- cubic Laves phase LaMg2, (100) slab: r²SCAN workfunction 3.18 eV
- GdMn6Ge6 (P6/mmm), (10-11) surface: r²SCAN workfunction 4.47 eV
- ScV2Al4 (I4/mmm), (001) surface: PBEsol workfunction 4.21 eV
- LiHf4Te8 (lithium hafnium telluride) (C2/m), (001) slab: r²SCAN workfunction 3.85 eV